First-principles data

wurtzite GaN (P63mc), Al on Ga's site next to interstitial N, charge +1, Cs symmetry, local vibrational mode: the highest of 6, mainly a stretch of N-N by RPBE at r²SCAN's lattice -> harm. freq. 1479 cm-1
a-InGaO (In:Ga = 3:1), O atom (bonded to 3 In; 3.56 Å from the defect) at interstitial H (charge -1; as H on metal; nearest metals Ga at 1.6 Å, In at 2.4 Å, In at 3.1 Å, In at 3.3 Å and Ga at 3.6 Å) by LAK on r²SCAN geometries (remark: such values missed their lab check; a learned potential made the glass; usually not the lowest form at this charge; includes a lasting rearrangement of the glass) -> ¹⁷O quadrupole coupling constant (C_Q) 5.01 MHz
In-segregated Mo(110)/3C-SiC(111) coincidence interface, Si-terminated, substituting for Mo 3.1 Å from the interface plane, one solute atom per 0.84 nm², matched at 6:5 surface cells, rotated by 19.5°, SiC strained by 2.3% and 0.2% by r²SCAN (remark: not checked against measurements; an idealized interface, with no sites tried inside the SiC) -> dopant or impurity segregation energy, bulk Mo substitutional site as zero (negative if trapped) -0.13 eV
Si-O scission by HF(aq) + H₃O⁺(aq) in SiF₃-OSn(OH)₃ (Sn silicate cluster), reactants plus 3 explicit H2O, preformed etchant complex conc. 1 M, associative mechanism by LC-ωPBE-D3(BJ)/SMD//B3LYP-D4 (remark: this method missed its lab check; the change with temperature is unreliable; the metal has fewer neighbors than in many solids, so may react far more easily than its film; the metal may hold too few waters; forms with a further bridge, which can be much lower, were left out) -> log10 of the reaction rate per bond in 1/s from the Eyring equation at 80 °C with the preassociated etchant complex at 1 M 7.7
bixbyite In₂O₃, Ca substitutional on In, 1 × 10²⁰ cm⁻³ defects in the +1 charge state on C2 indium sites, relaxation time approximation at 300 K, excluding phonon scattering by free carriers by HSE06 (partly with r²SCAN force constants) + T-matrix and Boltzmann transport (remark: the same calculation in r2SCAN missed its lab check on dopants that give free carriers; the defect's scattering is probably a little low) -> frequency below which phonons carry 50% of the heat 1.4 THz, MFP below which phonons contribute 50% of the lattice thermal conductivity 110 nm
reaction Rh(EtCp)(CO)2* → Rh(EtCp)(CO)* + CO* on Rh(111) precovered with 1.3 (EtCp) per nm², in-plane cell area 1.57 nm² by harmonic transition-state theory on optB88-vdW//rev-vdW-DF2 (remark: the same calculation in rev-vdW-DF2 missed its lab check on clean surfaces' barriers; may be too fast, as any rise to the separated fragments isn't counted) -> log10(k1/s⁻¹), forward step, T = 200 °C 11.7, log10(k1/s⁻¹), forward step, T = 300 °C 11.8, log10(k1/s⁻¹), forward step, T = 400 °C 11.9, log10 of the reactive sticking probability at 300 °C, assuming no blocking by the layer 0.0
monoclinic HfO₂ (P2₁/c, No. 14), Li interstitial neighboring a Sn substitutional on Hf, total magnetic moment 1 μB for q = 0 and 0 μB for q = -1, metastable configuration at q = 0 by r²SCAN (remark: one charge is never the lowest (negative U); this method missed its lab check) -> acceptor ionization energy (-1/0) 3.31 eV, trap depth Ec − Et (-1/0) 1.27 eV
the reaction Mo((CH3)3CN)2(N(CH3)2)2* → Mo((CH3)3CN)2(N(CH3)2)* + N(CH3)2* on Mo(321) precovered with 9.0 NH per nm², 1.67 nm² cell by rev-vdW-DF2 (remark: this method missed its lab check on clean surfaces' barriers; the layer rearranges into a higher form than its reference, and a lower one may exist; the search may have missed a lower arrangement of the layer; any barrier to entering the layer is left out) -> energy of the activated complex relative to the reactant in the gas phase -1.74 eV
bilayer of GaSe-type GaInS2 (S-In-Ga-S from the bottom) on HfSe2 in AbC AccA stacking, stacking written from the bottom layer up, anion sites capitalized, lattice mismatch fully accommodated by strain by rev-vdW-DF2 (remark: not checked against measurements; sensitive to the choice of valence shells) -> vertical separation between the closest atomic planes of neighboring layers 3.026 Å
orthorhombic RhSi (Pnma, No. 62), I interstitial, alternative low-energy site, I kicks out a host Si atom and occupies its site, coordinated by 6 Rh and 3 Si, 0.10 Å from the nearest ideal Si position, with host Si displaced off-lattice by r²SCAN (remark: rough, from a coarse k-mesh) -> relaxation volume ΔV_rel 28.4 Å3
amorphous In-Ga-Zn-O (In:Ga:Zn = 1:2:1), O atom (bonded to 1 In, 1 Ga and 3 Zn; 3.64 Å from the defect) at interstitial H (charge -1; as a hydroxyl; nearest metals Zn at 2.3 Å, Zn at 2.4 Å, Zn at 2.6 Å, Ga at 2.8 Å and Ga at 3.5 Å) by HSE06 on r²SCAN geometries (remark: such values missed their lab check; a learned potential made the glass; metals trap two of the electrons, and in HSE06 such forms are almost never as stable as charge +1; includes a lasting rearrangement of the glass) -> ¹⁷O quadrupole coupling constant (C_Q) -1.35 MHz
molybdenum on the aluminum site near the a-Al₂O₃/1L-MoS₂ interface, 5.0 Å into the amorphous Al2O3 from interface 1, at a site bonded to 4 O, Fermi level at the VBM of monolayer MoS2, against bcc Mo and fcc Al by HISS (remark: one site in one model; includes a wider rearrangement of the stack; a hybrid's energy for a metal is a doubtful reference; not checked against measurements) -> defect formation energy E_f for q = +2 0.97 eV
interstitial C defect in the near-interface region of an Al₂O₃/4H-SiC(0001) stack, 3.1 Å past interface 1 into amorphous Al₂O₃ on the 4H-SiC(0001) Si face, bonds to 1 Al and 2 O when charged +2, to 4 Al when charged -4 by HISS (remark: one site in one model; a metastable level in HSE06; includes a wider rearrangement of the stack; the defect moves or rebonds away from this site; its depth differs with its charge; the same calculation in HSE06 missed its lab check) -> (-2/-3) charge transition level above the VBM of 4H-SiC 1.54 eV
missing Ge atom close to the Al₂O₃/Ge(001) heterointerface, 0.6 Å into the Ge from interface 1, the upper (001) face of Ge against Al2O3, at a site bonded to 2 Ge + 2 O by TASK (remark: one site in one model; a metastable level in HSE06; the defect moves or rebonds away from this site; its rebonding leaves an atom further out short of a bond; not converged with the cell's size; the same calculation in HSE06 missed its lab check) -> thermodynamic charge-state transition energy (-3/-4) from the top of the germanium valence band 0.39 eV
pristine AlN(10-10), C atom (in C9H17N2Zr; bonded to H, 2 C and Zr; one of 5 alike) of reacted ZrCp(NMe2)3 (split into C9H17N2Zr (on Al and N) and C2H6N (on Al)), adsorbed at a surface density of 0.59 × 10¹⁴ per cm² by r²SCAN ΔSCF on r²SCAN+rVV10 geometries (remark: not checked against measurements; other products may be lower) -> core-level C 1s binding-energy shift relative to C bonded to H, 2 C and Zr in gaseous ZrCp(NMe2)3 0.33 eV, initial-state part of the C 1s shift (relative to C bonded to H, 2 C and Zr in gaseous ZrCp(NMe2)3) 1.34 eV, final-state (screening) part of the C 1s shift (relative to C bonded to H, 2 C and Zr in gaseous ZrCp(NMe2)3) -1.01 eV
amorphous In-Ga-Zn-O (In:Ga:Zn = 1:1:4), O atom (bonded to 1 In and 3 Zn; 3.01 Å from the defect) at interstitial H (charge -1; as H on metal; nearest metals Zn at 1.6 Å, Zn at 1.7 Å, In at 2.9 Å, In at 2.9 Å and Zn at 3.0 Å) by HSE06 on r²SCAN geometries (remark: such values missed their lab check; a learned potential made the glass; usually not the lowest form at this charge) -> ¹⁷O quadrupole coupling constant (C_Q) -2.19 MHz
otherwise hydrogen-terminated Si(110) surface, band of the P-H stretch of PH2 bonded to Ge (2 modes per cell) at the reacting site after the step PH3(g) → PH2* + H* (at two bonded surface atoms (bare Ge and bare Ge)), in-plane cell area of 1.3 nm² by GGA-PBEsol (remark: the product may have lower forms) -> harmonic freq. (intensity-weighted avg.) 2297 cm-1
TiCl on Al-terminated Al₃Ti(110) with 5.7 preadsorbed Al(CH₃) per nm², in-plane cell area 1.4 nm² by rev-vdW-DF2 (remark: the layer has a lower arrangement that the search missed; the search may have missed a lower arrangement of the layer) -> net atoms-in-molecules (AIM) charge of the adsorbate 0.15 e, work function shift upon adsorption -0.11 eV, top harmonic vibrational frequency of the adsorbed species 305 cm-1
cubic RhAl (Pm-3m, No. 221), random distribution of Ni on the Rh sublattice, 24% of Rh sites, equivalent to 11.8 per 100 total lattice sites, no thermal vibrations, isotropic average by PBEsol + Kubo-Greenwood -> residual (zero-temperature) resistivity 33.1 micro-ohm cm, residual electrical resistivity normalized by defect concentration 2.8 μΩ cm per % of sites
corundum (Al₂O₃), Cl substitutional on O neighboring a C substitutional on O, charge 0, spin 1/2, about C1 symmetry, nucleus: C with 4 Al at 1.90 to 1.97 Å, part of the defect and with the most spin by DD-PBE0 on HSE06 geometries -> ¹³C isotropic hyperfine parameter a_iso 40.9 MHz, axial component b of the carbon-13 hyperfine tensor (A∥ = a + 2b) 65.4 MHz, ∫(ρ↑ − ρ↓) dV over the atom's Voronoi cell 0.738 electrons
tetragonal Ta₄N₅ (I4/m, No. 87), Sn hopping between interstitial positions by r²SCAN -> Bader atomic charge of tin in the transition-state configuration 2.11 e, magnetic moment of Sn at the transition state 0 Bohr magnetons, V_rel (saddle point) 18.7 Å3, d_min(Sn-N) at the TS 2.11 Å
a-InZnO (In:Zn = 1:2), O atom (of those within 4 Å) whose 1s level changes most at an O vacancy holding one H (charge -1; with two electrons trapped on metals) by HSE06 on r²SCAN geometries (remark: such values missed their lab check; a learned potential made the glass; most sites may ionize in a larger cell; some sites include a lasting rearrangement of the glass; most sites are probably less stable than at charge +1) -> ¹⁷O C_Q magnitude (mean of the 6 sites with 1 In and 3 Zn neighbors) 2.61 MHz, ¹⁷O quadrupole coupling constant magnitude C_Q averaged over the 3 sites where the ¹⁷O bonds to 4 Zn 2.56 MHz
amorphous In-Ga-Zn-O (In:Ga:Zn = 1:4:1), Ga atom (bonded to 4 O; 3.93 Å from the defect) at an O vacancy (charge +2; the missing O was bonded to 2 Ga and 1 Zn; nearest metals Ga at 1.9 Å, Zn at 2.1 Å, Ga at 2.6 Å, Ga at 3.4 Å and Ga at 3.4 Å) by r²SCAN (remark: such values missed their lab check; a learned potential made the glass; includes a lasting rearrangement of the glass) -> C_Q(⁷¹Ga) 17.8 MHz, quadrupolar asymmetry 0.65
OH adsorbate on a clean GaSb(110) substrate, adsorbed without dissociation, 0.63/nm² by r²SCAN+rVV10 (remark: this method missed its lab check) -> adsorption energy E_ads (negative = exothermic) -2.83 eV